Simulation summary

An O atom (bonded to 2 In and 1 Ga; 3.25 Å from the defect) at interstitial H (charge +1; as a hydroxyl; nearest metals In at 2.5 Å, In at 2.7 Å, Zn at 2.7 Å, In at 2.9 Å and In at 3.1 Å) in amorphous In-Ga-Zn oxide (In:Ga:Zn = 10:1:1) was studied in HSE06 on r2SCAN geometries (remark: such values missed their lab check; a learned potential made the glass), where its quadrupole coupling C_Q of ¹⁷O equals 5.08 MHz.
An O atom (bonded to 1 In and 2 Ga; to 2 In and 1 Ga without the defect; 1.73 Å from the defect) at interstitial H (charge -1; as a hydroxyl; nearest metals Ga at 2.4 Å, Zn at 2.6 Å, In at 2.7 Å, Ga at 2.8 Å and In at 2.9 Å) in amorphous phase of In-Ga-Zn-O with 3:2:1 cation stoichiometry was studied in LAK on r2SCAN geometries (remark: such values missed their lab check; a learned potential made the glass; it may ionize in a larger cell; metals trap two of the electrons, and in HSE06 such forms are almost never as stable as charge +1), where its quadrupole coupling C_Q of ¹⁷O equals -2.73 MHz.